First-principles data

optB88-vdW predicts that Ni2AuIn3 (Cmmm) has a volume of 19 Å³ per atom.

DFT (PBEsol) gives CaScCu2Pb2 (P-3m1, #164) (+1% biaxial strain in the (0001) plane) a calculated band gap of 0.0 eV.

DFT (PBEsol) gives Ta3NbCo4Ge4 (P-43m, #215) (+1% uniaxial strain along [110], other dimensions held) (remark: without LO-TO splitting) a highest zone-center phonon of 315 cm⁻¹.

MS-PBEl gives La2Sc2Ge2N (I4/mmm, #139) a volume of 22 Å³ per atom.

PET-OMat-S (machine-learned potential) predicts that TiCrRu5Ir (Amm2) (at 8 GPa) has a lowest optical phonon at the zone centre (negative if imaginary) of 104.2 cm⁻¹.

MS1 gives Sr2RuAlO6 (Fm-3m, #225) (+1% biaxial strain in the (001) plane) (remark: not the ground state) a largest spin moment on one atom of 1.942 μB, an energy relative to the unstrained cell of 2.005 meV/atom and a mean in-plane stress, positive in tension of 3.039 GPa.

WC gives HfRu2B2 (I4/mmm, #139) a density of states within about 0.2 eV of the Fermi level of 0.604 states/eV per atom.

DFT (r2SCAN) predicts that EuSc2O4I (P4/mmm, #123) has a lowest optical phonon at the zone centre (negative if imaginary) of -45.25 cm⁻¹.

hybrid DFT (HSE06) gives K2MgGeSe4 (I-42m, #121) (+3.6% biaxial strain in the (110) plane, other dimensions held) a calculated smallest direct gap of 2.989 eV.

hybrid DFT (HSE06) gives Hf2S (P63/mmc, #194) (+2.4% uniaxial strain along [11-20]) a density of states within about 0.2 eV of the Fermi level of 0.304 states/eV per atom, an energy relative to the unstrained cell of 6.291 meV/atom and a uniaxial stress, positive in tension of 3.983 GPa.

HISS gives Ti3Co2Ir3 (P-62m, #189) (-3.6% uniaxial strain along [0001]) a volume of 13 Å³ per atom.

DFT (r2SCAN) gives stannite Cu2CdSiTe4 (I-42m, #121) a volume of 28 Å³ per atom.

DFT (PBEsol) gives B4P2AsSb (P-4m2, #115) a bulk modulus of 143 GPa.

TASK gives KCaI2Br (P1, #1) (+3% biaxial strain in the (001) plane) a calculated smallest direct gap of 6.229 eV.

hybrid DFT (HSE06) predicts that HgCd3SeTe3 (P3m1, #156) has an electron effective mass of 0.07 electron masses.

PET-OMAD-S (machine-learned potential) gives In5P2As3 (Cm) (at 1.5 GPa) a volume of 26 Å³ per atom.

OFR2 gives HfZr2Ru3 (P4/mmm, #123) a formation energy of -0.7 eV per atom.

hybrid DFT (HSE06) gives Ru2Pt3 (R-3m, #166) (+2.4% biaxial strain in the (0001) plane, other dimensions held) a calculated band gap of 0.0 eV.

optB86b-vdW predicts that Sn2SSeTe2 (P3m1) (+2% biaxial strain in the (0001) plane, other dimensions held) has a density of states within about 0.2 eV of the Fermi level of 0.368 states/eV per atom.

HSE06+D3(BJ) predicts that Y3C2 (R-3m, #166) has a calculated band gap of 0.0 eV.

DFT-LDA gives C49-TiSi2 a lowest optical phonon at the zone centre (negative if imaginary) of 196.8 cm⁻¹.

DFT (r2SCAN) predicts that In2GaAl2N5 (R3m, #160) (+1% uniaxial strain along [1-100]) has an energy relative to the unstrained cell of 0.893 meV/atom and a uniaxial stress, positive in tension of 2.280 GPa.

EAM (force field) gives Au3Ag2 (C2/m) (+2.4% biaxial strain in the (001) plane) a lowest optical phonon at the zone centre (negative if imaginary) of 67.08 cm⁻¹.

rVV10 gives Hf2TiS2Se4 (P3m1, #156) (-1.5% biaxial strain in the (0001) plane) a density of states within about 0.2 eV of the Fermi level of 0.161 states/eV per atom, an energy relative to the unstrained cell of 4.617 meV/atom and a mean in-plane stress, positive in tension of -2.113 GPa.